compound  symmetry  case  method  remark  result
La3YO6  R-3  -  HSE06 hybrid DFT  -  clamped-ion dielectric permittivity ε(∞) 3.70; min. optical phonon freq. (Γ point) 77 cm^-1; wavenumber of the highest vibrational mode at the Brillouin zone center with TO–LO splitting 573 cm^-1
scandium iridium boride Sc2Ir6B  Fm-3m, No. 225  -  r2SCAN meta-GGA  -  net magnetic moment μ 0.0 μB/atom
strontium dysprosium ruthenium oxide Sr2DyRuO6  C2/m, No. 12  (11-1) slab  HSE06, as a correction to r2SCAN+rVV10  from the mean of two faces 1.0 eV apart; about 1.5 eV more on a face of like energy; 4f levels left out  IP (HSE06) 5.16 eV; electron affinity χ calculated with HSE06 2.79 eV
Ti2FeRu4RhB2  P2/m, No. 10  (10-3) slab  r2SCAN meta-GGA  -  surface energy σ 2.8 J/m^2
SrAl2Te4  P4/nbm  (110) surface  r2SCAN+rVV10  -  surface energy σ 0.5 J/m^2
intermetallic GdNiGa4  Cmcm, No. 63  -  r2SCAN meta-GGA  -  formation energy -0.6 eV/atom
Sc3Cu4Ga4  Immm  (015) surface  r2SCAN meta-GGA  -  surface energy σ 1.4 J/m^2
magnesium mercury tungsten sulfide Mg3Hg12WS16  I-43m, No. 217  (211) slab  r2SCAN+rVV10  -  surface energy σ 0.3 J/m^2
Pd4Cu3  C2/m  (110) surface  r2SCAN meta-GGA  -  E_vac − E_F 4.8 eV
langasite-type La3Ga5ZrO14  -  (11-21) slab  r2SCAN meta-GGA  -  surface energy σ 1.1 J/m^2
MgSeO4  Cmcm, No. 63  -  mBJ  -  computed E_g^dir − E_g (mBJ) 0.08 eV
intermetallic TaSn2  P6_222, No. 180  -  r2SCAN meta-GGA  -  B_0 127 GPa